## Y3PtGa5 (P-62m)
r2SCAN results
imaginary part of the interband dielectric function at 0.5 eV: 23
imaginary part of the interband dielectric function at 0.75 eV: 24
imaginary part of the interband dielectric function at 1 eV: 24
imaginary part of the interband dielectric function at 1.25 eV: 20
imaginary part of the interband dielectric function at 1.5 eV: 21
imaginary part of the interband dielectric function at 2 eV: 32

## C4CdN4S4Zn (I-4)
r2SCAN results
minimum C–N interatomic distance: 1.16 Å
minimum C–S interatomic distance: 1.64 Å
minimum Zn–N interatomic distance: 1.95 Å
minimum Cd–S interatomic distance: 2.58 Å